## SrCaBi4O8 (Cm)
EV93 results
average electron effective mass: 0.47 m_0

## CsInW2O8 (P-3m1), -1% biaxial strain in the (10-10) plane
DFT (r2SCAN) results
strain energy per atom: 0.656 meV/atom
avg. in-plane stress (+ = tension): -0.519 GPa

## Zr4In2BO (P-3m1)
MACE-MPA-0 (machine-learned potential) results
bulk modulus B: 118 GPa

## BaKSb (F-43m)
DFT (PBEsol) results
average electron effective mass: 0.23 m_0

## Sn3Si6C (Cm)
hybrid DFT (HSE06) results
ΔEf: 0.30 eV per atom

## Al3Ni2Sr (P6/mmm)
SevenNet-l3i5 (machine-learned potential) results
lowest ω_opt(Γ) (< 0 if imaginary): 108.7 cm⁻¹

## Ti6CO2 (P-31m)
DFT (PBEsol) results
ΔEf: -1.52 eV per atom

## TeSbBr (P3m1)
r2SCAN+D3(BJ) results
mean atomic volume: 33.2 Å³/atom

## InTe (Fm-3m)
PET-OMAD-S (machine-learned potential) results
bulk modulus B: 45 GPa
observed: bulk modulus 69.7 GPa (6-coordinate)

## AuCs2As (Cmcm), +1.5% biaxial strain in the (001) plane, other dimensions held
DFT (PBEsol) results
lowest ω_opt(Γ) (< 0 if imaginary): 31.36 cm⁻¹

## MgSr5O6 (C2/m), +3% biaxial strain in the (100) plane
r2SCAN+D3(BJ)-ATM results
mean atomic volume: 16.4 Å³/atom

## Mn (R-3m), at 15 GPa
hybrid DFT (HSE06) results
computed energy gap: 0.00 eV
observed: Mn (phase not stated) at ambient pressure: band gap 0 eV (a metal, no gap)